Computed values

| Crystal | Space group | System | Theory | Remark | Result |
|---|---|---|---|---|---|
| MgZn3Se4 (magnesium zinc selenide) | P-43m, #215 | La atom occupying a Zn lattice site, ordered alloy, elemental reference states for all atomic chemical potentials | HSE06 | a hybrid suits this metal reservoir poorly; not checked against measurements | defect formation enthalpy with the Fermi energy at midgap -1.79 eV; ground-state defect charge for EF − EV = Eg/2 1 e; defect formation energy at the valence band maximum (q = +1) -3.11 eV |
| Zn4SeS3 | P-43m, #215 | Pd interstitial defect, ordered alloy, elemental reference states for all atomic chemical potentials | r2SCAN with HSE06 band edges | a lower state may be missing; not checked against measurements | defect formation enthalpy with the Fermi energy at midgap 1.77 eV; ground-state defect charge for EF − EV = Eg/2 0.00 e |
| In3AlAs4 (indium aluminum arsenide) | P-43m, #215 | Ag atom occupying an In lattice site, ordered alloy, elemental reference states for all atomic chemical potentials | rev-vdW-DF2 with HSE06 band edges | not checked against measurements | defect formation enthalpy with the Fermi energy at midgap 1.86 eV; ground-state defect charge for EF − EV = Eg/2 -1 e |
| B4C | Cm | interstitial Li, with the pure elements as reservoirs | r2SCAN with HSE06 band edges | a lower state may be missing; not checked against measurements | defect formation enthalpy with the Fermi energy at midgap 0.73 eV; ground-state defect charge for EF − EV = Eg/2 1 e |